DFT results

r²SCAN+rVV10 gives the ligand transfer F* + Al(C2H5)3 → C2H5* + AlF(C2H5)2, which hands C2H5 to a top Zr atom (originally bonded to 5 F and 3 O) on m-ZrO<sub>2</sub>(-111) fluorinated to 18.0 F per nm² (in-plane supercell area: 1.33 nm2) (remark: the starting site has a lower form; the surface is metastable, as it has a lower form) a C-Zr distance at the transition state (a bond that the reaction forms) of 2.38 Å, a Al-F distance at the transition state (a bond that the reaction forms) of 1.76 Å, a Al-C distance at the transition state (a bond that the reaction breaks) of 2.48 Å, a F-Zr distance at the transition state (a bond that the reaction breaks) of 2.14 Å and a lower bound on the transition state's imaginary frequency of 77 cm-1.
PBEsol ΔSCF on r²SCAN+rVV10 geometries predicts that a surface O atom (bonded to 2 H and 2 La; donating 2 H bonds to O; 0.3 Å above the adsorbate-free surface's top heavy atom) beside reacted acetic acid (split into C2H3O2 (on La) and H (on O)) on hydroxyl-terminated hexagonal La<sub>2</sub>O<sub>3</sub>(0001) with a surface OH density of 10.0 nm⁻² (0.83 nm⁻² coverage) (remark: its lab check passed, but had no case like this; one of several forms of this termination; the surface is metastable, as it has a lower form; the substrate's O line converged slowly; other products may be lower; a little less sure, as it converged slowly) has a core-level O 1s binding-energy shift (relative to the substrate's own line) of 3.67 eV.